First-principles data

1. tetragonal Ag3 Au1 Mg2 Y2 (No. 107): LDA (remark: doubtful: it includes the strain energy of another functional's geometry) mixing enthalpy with respect to P4/mmm MgYAu$_{2}$ and P4/mmm MgYAg$_{2}$ -6.773 meV per atom